Computed values

r2SCAN+rVV10 gives B$_{2}$NP (P$\bar{6}$m2, #187) an electron effective mass of 0.27 mₑ.

DFT (PBE) predicts that GaBaCuF$_{6}$ (P312, #149) has an electron effective mass of 0.59 mₑ.

optB88-vdW predicts that ordered Sc$_{0.5}$Al$_{0.5}$N (R$\bar{3}$m, #166) (+3% strain applied along the [11$\bar{2}$0] axis) (remark: doubtful) has an electron effective mass of 0.40 mₑ.

r2SCAN meta-GGA predicts that ordered Sn$_{2}$Ge$_{0.5}$Si$_{0.5}$O$_{4}$ (P3m1, #156) has an electron effective mass of 1.06 mₑ.

DFT (PBEsol) predicts that ordered K$_{1.5}$Li$_{1.5}$P$_{0.5}$As$_{0.5}$ (R3m, #160) has an electron effective mass of 0.20 mₑ.

DFT (PBE) predicts that Zr$_{3}$SiGe$_{2}$O$_{12}$ (P2, #3) has an electron effective mass of 0.73 mₑ.

DFT (PBE) predicts that MgBaC$_{2}$O$_{6}$ (R$\bar{3}$m, #166) (+2.25% isotropic strain within the (10$\bar{1}$0) plane) has an electron effective mass of 0.96 mₑ.

DFT (PBEsol) gives Pb3Zr2S7 (I4/mmm) (remark: doubtful: the gap is so narrow that the bands may be inverted) an electron effective mass of 0.28 mₑ.

r2SCAN meta-GGA gives ZnCdGaAl3O8 (R3m) (+0.75% biaxial strain in the (0001) plane) an electron effective mass of 0.32 mₑ.

PBEsol+D3 predicts that ordered Mg$_{0.5}$Cd$_{0.5}$SnO$_{3}$ (R3, #146) (-1% isotropic strain within the (0001) plane) has an electron effective mass of 0.22 mₑ.

DFT (PBEsol) predicts that Al$_{2}$InScO$_{6}$ (R3, #146) has an electron effective mass of 0.41 mₑ.

WC gives PbCu$_{2}$GeS$_{4}$ (I$\bar{4}$, #82) (+1.2% isotropic strain within the (001) plane) (remark: doubtful) an electron effective mass of 0.45 mₑ.